Task: estimate the r2SCAN+rVV10 result for orthorhombic Pbca (antipolar) HfO2 doped with Sn at a 6.25% cation-site fraction and made O-deficient by uncompensated vacancies on 3.12% of O sites (stress-free, Hf30Sn2O62 SQS supercell, one configuration).
Answer: mean Bader charge of Sn 1.45 e, mean Bader charge of Hf 2.72 e and mean Bader charge of O -1.36 e

Q: What does r2SCAN+rVV10 give for HfO2 in the tetragonal P42/nmc phase with 6.25% tin substitution on the cation sublattice (in-plane lattice fixed to the polar phase's (111) plane at 0% biaxial strain, most stable orientation of this phase, one Hf30Sn2O64 special quasirandom structure) (remark: the tetragonal cell is distorted, and is tetragonal only on average)?
A: The mean Bader charge of Sn is 2.59 e, the mean Bader charge of Hf is 2.74 e and the mean Bader charge of O is -1.36 e.